Fr2Rb6Te3Se (Fmm2) / PET-MAD-S 1.6 (machine-learned potential) / volume: 52 Å^3/atom
Cs2ZnH4 (I4/mmm) / WC / volume: 17 Å^3/atom